First-principles data

formula	symmetry	case	theory	average volume per atom [Å^3/atom]
Ru3As7P5	P1	+3% uniaxial strain along [010]	r2SCAN meta-GGA	18
Au₂AgZn	P4/mmm	-	HSE03	17